Cu₄P₄As₃N₅ in P1 by DFT (r2SCAN) => average nearest-neighbor distance around As (CN = 2) 2.279 Å
K₂SiAsP in Ima2 by DFT (r2SCAN) => average nearest-neighbor distance around As (CN = 2) 2.377 Å
Mg4As3P5 in P1 by DFT (r2SCAN) => average nearest-neighbor distance around As (CN = 2) 2.311 Å
Ca₄As₇P in Cm by DFT (r2SCAN) => average nearest-neighbor distance around As (CN = 2) 2.493 Å, average nearest-neighbor distance around P (CN = 2) 2.417 Å